Calculations on an N atom (bonded to 2 C and Ta, and to Rh of the surface; one of 3 alike) of intact adsorbed Ta(NMe2)5 on Rh(111) (clean surface) (adsorbed at a surface density of 1.01 × 10¹⁴ per cm²) with r²SCAN on r²SCAN+rVV10 geometries (remark: at best metastable, as a reacted form is lower) yield an atoms-in-molecules (AIM) charge on N in the ground state of -1.13 e, a Bader atomic charge q(N) in the core-hole final state, hole charge counted of -1.15 e, a gain in QTAIM electron population of the adsorbate due to the core hole (exaggerates the charge transfer) of 0.73 and a peak-to-peak variation of the initial-state nitrogen 1s shift among like atoms of 0.31 eV.
Calculations on an N atom (bonded to 2 C and Si, and to Ti of the surface; one of 2 alike) of intact adsorbed SiH2(NEt2)2 on bare, unpassivated (001) surface of the C54 polymorph of TiSi₂ (adsorbed at a surface density of 0.64 × 10¹⁴ per cm²) with r²SCAN on r²SCAN+rVV10 geometries (remark: the thin slab distorts; the surface is metastable, as it has a lower form; partly dissociated, with a bond stretched by over 18%) yield an atoms-in-molecules (AIM) charge on N in the ground state of -1.37 e, a Bader atomic charge q(N) in the core-hole final state, hole charge counted of -1.25 e and a gain in QTAIM electron population of the adsorbate due to the core hole (exaggerates the charge transfer) of 0.66.
With r²SCAN, we obtain for an N atom (bonded to 5 Ti at 2.04 to 2.17 Å; 4.0 Å from the defect's centre; in the electrode's outer plane) at La on Al's site (3.6 Å into the amorphous Al2O3 from the electrode's outer plane) in a stack of TiN(001)/a-Al₂O₃/TiN(001) (+5.2 O/nm²) (remark: one small model of the interface; the stack has a lower, rebuilt form; includes a wider rearrangement of the stack; atoms move off their sites) a nitrogen net charge from Bader partitioning of the ground-state density of -1.67 e.
With r²SCAN on r²SCAN+rVV10 geometries, we obtain for an N atom (in C6H18N3Si; bonded to 2 C and Si; N-C 1.45 Å, N-Si 1.72 Å) of reacted SiH(NMe2)3 (split into C6H18N3Si (on Si) and H (on Ni)) on bare NiSi(010), in the setting Pnma, whose b is the shortest axis (coverage 0.89 per nm²) (remark: the thin slab distorts; the surface is metastable, as it has a lower form; other products may be lower) an atoms-in-molecules (AIM) charge on N in the ground state of -1.55 e.
With r²SCAN on r²SCAN+rVV10 geometries, we obtain for an N atom (in C9H24HfN3; bonded to 2 C and Hf; one of 3 alike) of the adsorbed product of the step O-H* + Hf(NEtMe)4 → O-Hf(NEtMe)3* + HNEtMe on (2×1)-reconstructed Si(100) surface with one Si–OH and one Si–H per dimer, all Si–OH on the same side of the row (adsorbed at a surface density of 0.85 × 10¹⁴ per cm²) (remark: the product may have lower forms) an atoms-in-molecules (AIM) charge on N in the ground state of -1.32 e, a Bader atomic charge q(N) in the core-hole final state, hole charge counted of -1.21 e, a gain in QTAIM electron population of the adsorbate due to the core hole (exaggerates the charge transfer) of 0.13 and a peak-to-peak variation of the initial-state nitrogen 1s shift among like atoms of 0.22 eV.
Calculations on an N atom (in H7NSi3; bonded to 3 Si, and to Al of the surface) of reacted trisilylamine (split into H7NSi3 (on Al and Ni) and 2 × H (on Ni)) on bare, unpassivated (110) NiAl (adsorbed at a surface density of 1.08 × 10¹⁴ per cm²) with r²SCAN on r²SCAN+rVV10 geometries (remark: other products may be lower) yield an atoms-in-molecules (AIM) charge on N in the ground state of -2.38 e, a Bader atomic charge q(N) in the core-hole final state, hole charge counted of -1.82 e and a gain in QTAIM electron population of the adsorbate due to the core hole (exaggerates the charge transfer) of 0.82.
With r²SCAN on r²SCAN+rVV10 geometries, we obtain for an N atom (bonded to 3 F, and to Ru of the surface) of intact adsorbed NF3 on bare RuAl(110) (coverage 1.00 per nm²) (remark: at best metastable, as a reacted form is lower) an atoms-in-molecules (AIM) charge on N in the ground state of 0.64 e, a Bader atomic charge q(N) in the core-hole final state, hole charge counted of 0.23 e and a gain in QTAIM electron population of the adsorbate due to the core hole (exaggerates the charge transfer) of 1.08.
Calculations on an Y substitutional on Si in beta-Si₃N₄ (charge -1, atom: N with 2 Si at 1.65 Å and 1 Y at 2.10 Å, 2.1 Å from the defect) with r²SCAN yield a QTAIM atomic charge of N in the ground state of -2.22 e and a shift in the QTAIM atomic charge of N from its value in the defect-free crystal of 0.09 e.